When intermetallic Rh3Co5 [I-4m2, no. 119] is calculated with DFT (PBEsol), the crystal density is 10.72 g/cm^3, the average nearest-neighbour interatomic distance is 2.517 Å, the unit-cell edge length a is 3.594 Å, the c is 14.48 Å and the average Co-site bond length (12 nearest neighbors) is 2.542 Å.
We ran r2SCAN meta-GGA on intermetallic TiNb2Ru4Al [R3m, no. 160] (R3m site ordering, fraction of unlike pairs = 50%) and found that its crystal density is 9.315 g/cm^3 and its average nearest-neighbour interatomic distance is 2.634 Å.
When InBiSe2 [P4/mmm] is calculated with r2SCAN meta-GGA, the crystal density is 7.325 g/cm^3, the average nearest-neighbour interatomic distance is 2.989 Å, the unit-cell edge length a is 4.274 Å, the c is 5.979 Å and the average Bi-site bond length (6 nearest neighbors) is 3.011 Å.
Experiment gives MgV2O4 (spinel, Fd-3m) a density of 4.246 g/cm³ (X-ray density). We ran r2SCAN meta-GGA on MgV2O4 [Cmcm] (spins alternating (010) planes) and found that its crystal density is 4.767 g/cm^3 and its average nearest-neighbour interatomic distance is 1.992 Å.
When GeSb2 [Pbam, no. 55] is calculated with rev-vdW-DF2, the crystal density is 5.844 g/cm^3, the average nearest-neighbour interatomic distance is 2.694 Å, the unit-cell edge length a is 10.80 Å, the lattice constant b is 15.81 Å, the c is 4.207 Å and the average Sb-site bond length (3 nearest neighbors) is 2.774 Å.
We ran DFT (PBEsol) on CaIr2In2 [P21/m] and found that its crystal density is 10.09 g/cm^3, its average nearest-neighbour interatomic distance is 2.674 Å, its unit-cell edge length a is 4.573 Å, its lattice constant b is 4.307 Å, its c is 10.99 Å and its ∠(a, c) of the conventional cell is 96.02 degrees.
We ran rev-vdW-DF2 on the titanium platinum oxide TiPtO4 [Cmmm, no. 65] and found that its crystal density is 7.849 g/cm^3, its average nearest-neighbour interatomic distance is 1.978 Å, its unit-cell edge length a is 6.460 Å, its lattice constant b is 6.514 Å, its c is 3.086 Å and its d_min(Pt–any atom) is 2.003 Å.
When CoOBr [Pmmn, no. 59] is calculated with r²SCAN+rVV10, the crystal density is 5.568 g/cm^3, the average nearest-neighbour interatomic distance is 2.040 Å, the unit-cell edge length a is 3.131 Å, the lattice constant b is 3.710 Å, the c is 7.950 Å and the average Co-site bond length (4 nearest neighbors) is 1.937 Å.
We ran r2SCAN meta-GGA on the hafnium niobium boride Hf2NbB4 [Immm, no. 71] and found that its crystal density is 10.44 g/cm^3, its average nearest-neighbour interatomic distance is 2.096 Å, its unit-cell edge length a is 3.148 Å, its lattice constant b is 3.426 Å, its c is 14.54 Å and its average Hf-site bond length (7 nearest neighbors) is 2.509 Å.
When CaLa2SiO6 [R-3, no. 148] is calculated with HSE06 hybrid DFT, the crystal density is 5.946 g/cm^3, the average nearest-neighbour interatomic distance is 1.969 Å, the unit-cell edge length a is 5.667 Å, the c is 13.31 Å and the average Si-site bond length (6 nearest neighbors) is 1.804 Å.
We ran r²SCAN+D3(BJ) on C4H6 [C2/m, no. 12] (ε_biax = -1.5% in the (001) plane) and found that its crystal density is 1.051 g/cm^3, its average nearest-neighbour interatomic distance is 1.115 Å, its smallest first-neighbour distance of hydrogen is 1.092 Å and its first-shell H bond distance (max.) is 1.093 Å.
We ran r2SCAN meta-GGA on La2MnAlSe6 [Fm-3m] and found that its crystal density is 5.800 g/cm^3, its average nearest-neighbour interatomic distance is 2.660 Å, its unit-cell edge length a is 9.846 Å and its average Mn-site bond length (6 nearest neighbors) is 2.471 Å.
We ran r2SCAN meta-GGA on the hafnium ruthenium carbide HfRu3C [Pm-3m, no. 221] (ε_biax = -1.6% in the (110) plane) and found that its crystal density is 12.51 g/cm^3, its average nearest-neighbour interatomic distance is 2.174 Å, its smallest first-neighbour distance of hafnium is 2.824 Å, its first-shell Hf bond distance (max.) is 2.903 Å and its lattice strain Δd/d_0 of the (110) planes is 1.150 %.
We ran r2SCAN meta-GGA on Hf3Au3Zn3Al2Ga [P-1, no. 2] and found that its crystal density is 11.82 g/cm^3, its average nearest-neighbour interatomic distance is 2.828 Å, its unit-cell edge length a is 5.807 Å, its lattice constant b is 9.014 Å, its c is 9.152 Å and its average Hf-site bond length (12 nearest neighbors) is 2.883 Å.
When intermetallic Ir3Pt4Cu [P4/mmm, no. 123] is calculated with r2SCAN meta-GGA, the crystal density is 20.43 g/cm^3, the average nearest-neighbour interatomic distance is 2.709 Å, the unit-cell edge length a is 2.754 Å, the c is 15.22 Å and the average Ir-site bond length (12 nearest neighbors) is 2.747 Å.
We ran r²SCAN+rVV10 on MoSTe [P3m1, no. 156] and found that its crystal density is 6.547 g/cm^3, its average nearest-neighbour interatomic distance is 2.525 Å, its unit-cell edge length a is 3.337 Å, its c is 20.17 Å and its average Mo-site bond length (3 nearest neighbors) is 2.404 Å.